Calculated properties

Formula & Space group & Case & Functional & Remark & Result \\
\hline
Si–N scission reaction between F⁻ and a water-solvated silicon nitride cluster (Si(NH$_{2}$)$_{3}$-NH$_{2}$) & - & 2 further explicit waters, etchant at 1 mol/L, associative path & r²SCAN-D4/SMD//B3LYP-D4 & this method missed its lab check & Gibbs free energy change from the separated reactants to the product complex at 25 °C -8.4 kJ/mol \\
gas-phase formation of Co(CH$_{3}$O)Cl and HCl from CoCl$_{2}$ and CH$_{3}$OH by protonolysis & - & - & collision-limit rate theory on PBE0-D3(BJ)//ωB97X-D3(BJ) & the same calculation in ωB97M-V missed its lab check on rates; no saddle was found, and the real rate may be far lower & upper-bound log₁₀[k$_{∞}$(100 °C)/(cm³ molec⁻¹ s⁻¹)] -17.2; upper-bound log₁₀[k$_{∞}$(200 °C)/(cm³ molec⁻¹ s⁻¹)] -15.4; upper-bound log₁₀[k$_{∞}$(300 °C)/(cm³ molec⁻¹ s⁻¹)] -14.2; upper-bound log₁₀[k$_{∞}$(400 °C)/(cm³ molec⁻¹ s⁻¹)] -13.3 \\
MgO & Fm-3m & B on Mg's site next to Ti on Mg's site, in its lowest form at each charge & DD-r²SCAN & not checked against measurements & relaxation volume ΔV$_{rel}$ of the +2 charge state, Fermi energy at the valence band edge 5.4 Å^3; relaxation volume ΔV$_{rel}$ of the +2 charge state, Fermi energy at the conduction band edge 26.1 Å^3 \\
bare α-Al2O3(0001) & - & surface Al atom (bonded to 3 O, and to N of the adsorbate; 0.3 Å above the adsorbate-free surface's top heavy atom; one of 2 alike) beside intact adsorbed Ta(NtBu)(NEt2)3, coverage 0.73 per nm² & r²SCAN ΔSCF on r²SCAN+rVV10 geometries & its lab check passed, but had no case like this; partly dissociated, with a bond stretched by over 18%; its calibration, in a metal, may not carry over & Al 2p3/2 core-level binding energy (CLBE, from the surface's pre-adsorption vacuum level, aligned to one measured peak) 77.65 eV \\
oxygen vacancy near the a-La$_{2}$O$_{3}$/a-SiO$_{2}$ interface & - & 1.2 Å into the amorphous SiO2 from interface 1, total charge +1, reaction: Si-H-Si → Si-Si + H on a nearby anion & HISS & one path at one site in one model; not checked against measurements & forward activation energy 2.20 eV \\
uncovered (0001) surface of the hexagonal phase of La$_{2}$O$_{3}$ & - & ordered monolayer of the carboxylic acid C7H6O2 (R-COOH → RCOO* + H*, R = phenyl, H* on a surface anion) & r²SCAN+rVV10 on rev-vdW-DF2 geometries & this kind of calculation missed its lab check; at one density or more, includes a rearrangement of the surface & surface density that minimises the energy per adsorbed molecule (2.99, 3.74 and 4.99 compared) 4.99 molecules/nm² \\
reaction [Cr(NO$_{3}$)(H$_{2}$O)$_{5}$]²⁺ + NO$_{3}$⁻ ⇌ [Cr(NO$_{3}$)$_{2}$(H$_{2}$O)$_{4}$]⁺ + H$_{2}$O in aqueous solution & - & ligand, in any protonation state: nitrate & ωB97M-V/C-PCM//B3LYP-D4 with no outer waters & the same calculation in ωB97M-V/SMD missed its lab check & log10 of the stability constant at 25 °C 8.0 \\
monoclinic ZrO2 & P21/c & Nb on Zr's site next to interstitial H, charge +1, spin 1/2, about C1 symmetry, nucleus: Nb with 7 O at 2.05 to 2.21 Å and 1 H at 2.34 Å, part of the defect and with the most spin & DD-PBE0 on HSE06 geometries & not checked against measurements & C$_{Q}$(⁹³Nb) -84.5 MHz \\
the gas-phase reaction MoH2Cp2 + Si(NH2)(OSiH3)3 → MoH(NH2)Cp2 + SiH(OSiH3)3 & - & second reactant: a molecular model of an amino group on oxide; surface modeled: silicon oxynitride & PBE0-D3(BJ)//ωB97X-D3(BJ) & not checked against measurements; part of the path wasn't followed, so the barrier may be higher & 298 K activation enthalpy for the singlet channel measured from the separated-reactant asymptote 170.1 kJ/mol \\
bixbyite In$_{2}$O$_{3}$ & - & $\mathrm{Ga_{In}}$–$\mathrm{V_{In}}$, on the In site with 6 O neighbours at a mean 2.19 Å and the In site with 6 O neighbours at a mean 2.19 Å, net spin 3 μB at charge +2 and 2 μB at charge +1 & HSE06 hybrid DFT & the same atoms are lower as another defect; the carrier changes its orbital on the way; from an extrapolated curve; such barriers missed their lab check, and real ones can be far lower & classical electron capture barrier at charge +2 from the configuration coordinate diagram 0.19 eV \\
ligand exchange Mo(N(CH$_{3}$)$_{2}$)4 + SiH$_{2}$I$_{2}$ → Mo(N(CH$_{3}$)$_{2}$)3I + SiH$_{2}$IN(CH$_{3}$)$_{2}$ in the gas phase & - & - & PW6B95-D3(BJ)//ωB97X-D3(BJ) & not checked against measurements & heat of reaction ΔH at 298 K -69.2 kJ/mol \\
4H-SiC & - & $\mathrm{Er_{Si}}$, 4H polytype, quasi-cubic (k) Si site, charge +1, 2 unpaired electrons, no free-carrier scattering, 1e20 defects/cm³ & r²SCAN + T-matrix and Boltzmann transport & this method missed its lab check on dopants that give free carriers; the defect's scattering is probably a little low; leaves out scattering by the defect's spin or reorientation; rough, as its electronic state depends on the k-points; sensitive to a small gap between the defect's levels & average phonon-defect relaxation rate 1/τ at 2 THz, force-constant change only 0.90 ns⁻¹; average phonon-defect relaxation rate 1/τ at 3 THz, force-constant change only 5.9 ns⁻¹; average phonon-defect relaxation rate 1/τ at 4 THz, force-constant change only 35 ns⁻¹; average phonon-defect relaxation rate 1/τ at 6 THz, force-constant change only 260 ns⁻¹; average phonon-defect relaxation rate 1/τ at 8 THz, force-constant change only 110 ns⁻¹; average phonon-defect relaxation rate 1/τ at 12 THz, force-constant change only 90 ns⁻¹ \\
short-circuited Mo(110)/Hf$_{0.5}$Zr$_{0.5}$O$_{2}$(001)/Mo(110) capacitor with a polar Pca2_1 film & - & 8 cation planes thick, ordered alloy, bcc Mo strained to fit the film, abrupt single-domain model, polarization counted from cubic fluorite, with Al in place of the metal of the electrode's first plane at its top interface, polarized toward the top interface & r²SCAN+rVV10 & not checked against measurements & ratio of the out-of-plane polarization in the middle of the film to that of the bulk 83 % \\
one He atom on free-standing graphene with a four-atom hole (one C and its three neighbours) & - & at the transition state for passing through & rev-vdW-DF2 on r²SCAN+rVV10 geometries & the spin state depends on the k-mesh & total spin moment M$_{s}$ 0.00 μ_B \\
bare α-quartz SiO2(0001), closed by siloxane bridges & - & reaction HfCl4 → HfCl3* + Cl* (dissociative adsorption), 1.44 nm² cell & HSE06-D3(BJ)//r²SCAN+rVV10 & r2SCAN+rVV10 missed its lab check on barriers; a lower path may exist; another bond may react more easily; may be largely strain; the saddle may be that of another motion & barrier for the reverse reaction 0.55 eV \\
amorphous In-Ga-O with In:Ga = 1:5 & - & O atom (bonded to 1 In and 2 Ga; 2.89 Å from the defect) at an O vacancy holding one H (charge -1; as H on metal; the missing O was bonded to 3 Ga; nearest metals Ga at 1.6 Å, Ga at 1.8 Å, Ga at 2.5 Å, Ga at 3.4 Å and Ga at 3.6 Å) & r2SCAN meta-GGA & such values missed their lab check; a learned potential made the glass; metals trap two of the electrons, and in HSE06 such forms are almost never as stable as charge +1 & NQCC C_Q for ¹⁷O 5.39 MHz; electric field gradient asymmetry parameter 0.35 \\